Simulation summary

Crystal; Symmetry; System; Theory; Result
Sc₇Y₃; C2/m; (1 0 0) slab, 8.3 Å film; DFT (r2SCAN); "⟨dNN⟩ 3.280 Å; height difference between the highest and lowest nuclei in the film 6.672 Å; min. internuclear distance 3.202 Å"
B₄Fe; P6₃/mmc; (10-10) slab, 4.9 Å film; DFT (r2SCAN); "⟨dNN⟩ 1.786 Å; height difference between the highest and lowest nuclei in the film 3.563 Å; min. internuclear distance 1.692 Å"
Ag₃BaSb₂; C2/m; (1 1 0) slab, 13.2 Å film; DFT (r2SCAN); "⟨dNN⟩ 2.896 Å; height difference between the highest and lowest nuclei in the film 12.11 Å; min. internuclear distance 2.658 Å"
HfNb₂Sn; P2₁/m; (1 0 0) slab, 12.7 Å film; DFT (r2SCAN); "⟨dNN⟩ 2.827 Å; height difference between the highest and lowest nuclei in the film 11.40 Å; min. internuclear distance 2.696 Å"
CNNb₂Ta₂; P3m1; (11-20) slab, 4.7 Å film; DFT (r2SCAN); "⟨dNN⟩ 2.078 Å; height difference between the highest and lowest nuclei in the film 3.002 Å; min. internuclear distance 1.991 Å"
CN₂VZr₂; Imm2; (0 1 0) slab, 6.7 Å film; DFT (PBEsol); "⟨dNN⟩ 2.137 Å; height difference between the highest and lowest nuclei in the film 4.576 Å; min. internuclear distance 1.937 Å"
Nb₃Pd; -; film with its surfaces parallel to the (010) planes, about 9 Å thick ({110} on the underlying cubic axes), with V for the outermost Nb; DFT (PBEsol); "⟨dNN⟩ 2.586 Å; thickness t measured between outermost atomic centres 6.319 Å; nearest-neighbor distance between a substituted site and the rest of the film 2.553 Å"
Sc5SiSe4; -; (100) film, about 9 Å thick ({310} on the underlying cubic axes), with S for the outermost Se; DFT (PBEsol); "⟨dNN⟩ 2.577 Å; thickness t measured between outermost atomic centres 7.630 Å; nearest-neighbor distance between a substituted site and the rest of the film 2.598 Å"
BaCdOS; P63mc; (11-20) surface, 6.3 Å film; hybrid DFT (HSE06); "⟨dNN⟩ 2.275 Å; height difference between the highest and lowest nuclei in the film 4.370 Å; min. internuclear distance 2.058 Å"
In₃Ru; -; film with its surfaces parallel to the (100) planes, about 7 Å thick, with Ga for the outermost In; DFT (PBEsol); "⟨dNN⟩ 2.533 Å; thickness t measured between outermost atomic centres 5.729 Å; nearest-neighbor distance between a substituted site and the rest of the film 2.368 Å"
HgS₂SeZn₂; P3m1; (11-20) slab, 7.9 Å film; hybrid DFT (HSE06); "⟨dNN⟩ 2.351 Å; height difference between the highest and lowest nuclei in the film 6.696 Å; min. internuclear distance 2.287 Å"
PtSSe; Cm; freestanding sheet, 2 layers; HSE06+D3; "⟨dNN⟩ 2.408 Å; thickness t measured between outermost atomic centres 8.222 Å; average interlayer distance d 5.398 Å"